orthorhombic In₄Au₈Bi₃Sb (#42) / r2SCAN meta-GGA / ΔEf -0.1 eV atom⁻¹
trigonal Mo₄S₇Te (#156), neutral S vacancy (V_S) (site 3 of 7), supercell size: 36 atoms, reference: pure elements / MACE-MPA-0+D3(BJ) (machine-learned potential) / ΔEf 3.0 eV
monoclinic LiScAs₂O₇ (#5), neutral interstitial H atom (Hᵢ), 33-site supercell / r2SCAN meta-GGA / net magnetic moment of the simulation cell (spin only) 1 μ_B / largest local magnetic moment (spin contribution) 0.163 μ_B
PtCu3 (Pm-3m), Cd substituting for Pt, 1 in 8 / r2SCAN meta-GGA / substitution energy E_sub 0.6 eV